Simulation summary

NiPd (R-3m), starting from the CuPt-type structure | LDA | density of states N(E) averaged over approximately E_F ± 0.2 eV 1.750 states/eV per atom | average band velocity magnitude at E_F 2.772 10⁵ m/s | spin polarization around the Fermi energy -75.00 % | largest local spin magnetic moment μ_spin 0.804 Bohr magnetons
Al₂CuTi (P4/mmm), keeping the CoCuAl₂ lattice | GGA-PBEsol | density of states N(E) averaged over approximately E_F ± 0.2 eV 0.398 states/eV per atom | average band velocity magnitude at E_F 5.249 10⁵ m/s | G_H 90.91 GPa | polycrystalline Young's modulus (Hill) 241.3 GPa | second-order elastic constant C11 386.4 GPa | second-order elastic constant C12 66.96 GPa
Ni2SeTe, sheet, +2.4% uniaxial strain along a shortest lattice vector | GGA-PBE | density of states N(E) averaged over approximately E_F ± 0.2 eV 0.975 states/eV per atom | E_strained − E_unstrained 2.154 meV atom⁻¹ | uniaxial stress as force per unit width (positive for tension) 0.908 N/m
ZnMn₃N (Pm-3m), -3% equibiaxial strain in (001) | GGA-PBE | density of states N(E) averaged over approximately E_F ± 0.2 eV 0.793 states/eV per atom | spin polarization around the Fermi energy -15.75 % | largest local spin magnetic moment μ_spin 1.429 Bohr magnetons [measured: unstrained ZnMn3N (cubic, Pm-3m): ordered moment 0.617 μB (for Mn, 4.2 K, Mn I site)]